1. Cs2Rb2HgBi2 (space group R-3m), (11-20) surface, 15.9 Å film: PBEsol ionization energy 2.81 eV
2. CaHgBr2 (space group R-3m), (11-20) surface, 6.2 Å film: rev-vdW-DF2 ionization energy 5.42 eV